DFT results

According to r2SCAN, Th-doped Σ3 (112)[1-10] symmetric tilt grain boundary of fcc Ir (1 solute atom per 0.72 nm²) (remark: not checked against measurements) has a surface segregation energy from a substitutional site in bulk Ir, solute at its most stable site on either fracture surface (negative if bound) of -4.97 eV.